First-principles data

- cubic YSb(100)/tetragonal BPO₄(100) interface: r²SCAN+rVV10 with HSE06 band edges (remark: this method failed a lab check: a barrier's change between two metals on one substrate) electron injection barrier 1.06 eV, hole injection barrier 8.58 eV